Simulation summary

Q: What does r²SCAN+rVV10 give for tantalum on the lithium sublattice at the 180-degree (11-20) domain wall in R3c-phase LiNbO3 (the Y wall, charge +4, defect at (0.25, 0.25, 0.25) of the non-polar parent's rhombohedral cell, one defect per 82 Å² of wall)?
A: The d_min(Ta) at the lowest-energy domain-wall site is 1.91 Å, the Bader charge of Ta at its most stable site at the domain wall is 3.00 e, the shortest bond length of Ta in the energetically favored domain is 1.91 Å and the Ta Bader charge in the more stable domain is 3.00 e.

Q: What does r²SCAN+rVV10 give for tantalum substituted on the hafnium site at the 180° domain wall on (010) in ferroelectric Pca2_1 HfO2 (with the tetragonal pattern kept and the polar layers in register, charge +1, defect at (0, 0, 0) of the non-polar parent's cell, one defect per 53 Å² of wall)?
A: The d_min(Ta) at the lowest-energy domain-wall site is 1.91 Å, the Bader charge of Ta at its most stable site at the domain wall is 3.05 e, the shortest bond length of Ta in the energetically favored domain is 1.92 Å and the Ta Bader charge in the more stable domain is 3.05 e.